crystal; space group; case; functional; remark; result
near-surface diffusion of atomic Si into the Rh(110) slab; -; 1.6 Si atoms/nm², from its most stable site on the surface to that 2.15 to 4.3 Å deep; RPBE on rescaled rev-vdW-DF2 geometries; "not checked against measurements; a whole plane shifted sideways, so it may depend on the slab's size; the saddle leads to a state with a displaced host atom"; overall barrier height excluding zero-point energy 3.52 eV
rutile SnO2; P42/mnm; Sb on Sn's site next to Zn on Sn's site, charge 0, spin 1/2, about Cs symmetry, nucleus: Sn with 6 O at 2.00 to 2.13 Å, 2.13 Å from the atom with the most spin; r²SCAN on HSE06 geometries; -; spin density integrated over the atom's Voronoi cell -0.007 electrons
clean Nb(110); -; ordered monolayer of the amine C12H27N (R-NH2 → RNH2*, R = dodecyl), 3.72 molecules per nm², 2 per cell; rev-vdW-DF2; -; "N_gauche in the tails 0 per cell; average number of bonds to the surface 1 per molecule; average distance from the adsorbate's N to the surface Nb atoms it is bonded to 2.35 angstrom"
bare Ru(10-10) following nitrogen adsorption, 17.4 × 10¹⁴ cm⁻² N added; -; 0.92 nm² cell; r²SCAN+rVV10; "a rebuilt layer, which a real surface needn't reach; r2SCAN+rVV10's magnetism here may be an artefact"; "⟨q_Bader⟩ before modification, lifted surface Ru bonded to 3 added N -0.04 e; average Bader atomic charge after the modification, for lifted surface Ru bonded to 3 of the added N 0.91 e; ⟨d_Ru–Ru⟩ of intact back bonds prior to surface modification (lifted surface Ru bearing 3 added N) 2.630 angstrom; average length of the intact Ru–Ru back bonds after surface modification, for a lifted surface Ru bonded to 3 added N 2.850 angstrom"
short-circuited TiN(111)/AlN(0001)/TiN(111) capacitor with a wurtzite film and Ti-terminated electrodes; -; 8 cation planes thick, rock-salt TiN strained to fit the film, abrupt single-domain model, with 1 N added for each outermost cation at its top interface, polarized away from the top interface, planes counted from the interface that the polarization points away from; r²SCAN+rVV10; "not checked against measurements; an electrode reconstructed"; "DOS(EF) of cation plane 7 0.00043 per eV per cation; DOS(EF) of cation plane 8 0.00055 per eV per cation"
rock salt GaN with Mg on 8.33% of the cation sites and Ge on 8.33% of the cation sites; -; stress-free, one quasi-random Ga40Mg4Ge4N48 cell; DFT (r2SCAN); not checked against measurements; a-axis lattice parameter 4.223 angstrom
gas-phase dissociative ionization e⁻ + PdCl2(tmeda) → PdCl(tmeda)⁺ + Cl + 2 e⁻; -; tmeda: tetramethylethylenediamine; B2GP-PLYP-D3(BJ)//ωB97X-D3(BJ); not checked against measurements; minimum energy thermochemically required for the reaction at 0 K 9.64 eV
clean Cu(111); -; "C atom (in C6H5CoO; bonded to O and Co, and to Cu of the surface) of the adsorbed product of the step CoCp(CO)2 → Co(C5H5)(CO)* + CO*, coverage 1.14 per nm²"; r²SCAN on r²SCAN+rVV10 geometries; "not fully relaxed in its magnetic state; the product may have lower forms"; "ground-state Bader charge of C 0.78 e; net Bader charge of the core-ionized carbon atom, core-hole charge included 0.10 e; screening electrons gained by the adsorbate with the core hole (Bader count, which overstates charge transfer) 0.97"
interstitial H in amorphous In-Ga-Sn-Zn oxide (In:Ga:Sn:Zn = 2:1:1:2); -; mean over O sites bonded to 1 In + 2 Ga + 1 Zn; DFT (r2SCAN); "a learned potential made the glass; not checked against measurements"; energy offset from the mean O site, q = +1 0.19 eV
anatase TiO2; I41/amd; vacancy of O next to interstitial H, charge +1, C2v symmetry, local vibrational mode: the 2nd highest of 2; PBEsol at r²SCAN's lattice; the H fills the vacancy; ω_harm (72-site cell, 1 k-point) 1033 1/cm
Mn at the coincidence interface of Mo(110) with Ru(0001); -; one solute atom per 1.05 nm², matched at 15:16 surface cells, rotated by 24.7°, Ru strained by 3% and 0.9%; DFT (r2SCAN); "not checked against measurements; an idealized interface, with no sites tried inside the Ru"; energy change on moving the solute from a substitutional site in bulk molybdenum to the ruthenium fracture surface (negative if bound) -0.45 eV
interstitial H in amorphous In2O3; -; 180-atom sample no. 3, Fermi level at the conduction band minimum, against ½H2; HISS; "a learned potential made the glass; the activation energy is too high, to judge by measurements"; combined formation (lowest) and long-range migration energy, E_f + Eb, in the +1 charge state 0.04 eV
water attack on the Si-O bond of Si(OH)3-OH, assisted by NH3, in aqueous solution; -; 3 further explicit waters, etchant at 1 mol/L, associative path; r²SCAN-D4/SMD//B3LYP-D4; this method missed its lab check; "Gibbs free energy of association of the separated reactants into the reactant complex at 25 °C 9.2 kJ/mol; Gibbs free energy of the first transition state (Si-O bond formation) relative to the separated reactants at 25 °C 54.9 kJ/mol; free energy of intermediate 1 (adduct) at 25 °C with respect to the separated reactants 45.5 kJ/mol; ΔG(separated reactants → adduct Int2) at 25 °C 37.2 kJ/mol; Gibbs free energy of the third intermediate (adduct) relative to the separated reactants at 25 °C 45.8 kJ/mol; Gibbs free energy change at 25 °C on going from the separated reactants to transition state 4 (breaking of the Si-O bond) 58.0 kJ/mol"
dissociation of adsorbed AlH(CH3)2 into Al(CH3)2* and H* on the Al/Ni-terminated (110) surface of NiAl at an EtCp precoverage of 3.0 nm⁻²; -; 1.64 nm² cell; rev-vdW-DF2; "this method missed its lab check on clean surfaces' barriers; the layer rearranges into a higher form than its reference, and a lower one may exist"; "activation energy from the adsorbed reactant 0.18 eV; transition-state energy relative to the separately adsorbed products 0.09 eV"
gaseous GeH3Et; -; name: ethylgermane; binary-encounter-Bethe (BEB) theory on Hartree-Fock orbitals with an ωB97M-V threshold; this method missed its lab check; maximum total electron-impact ionization cross section 10.1 Å²
single Mg atom adsorbed on bare Si(100) in the p(2×2) asymmetric-dimer reconstruction; -; unreacted with the surface; DFT-PBEsol; "the same calculation in r2SCAN+rVV10 missed its lab check; may include a change of the surface itself"; adatom binding energy Eb, free-atom reference (positive = bound) 1.86 eV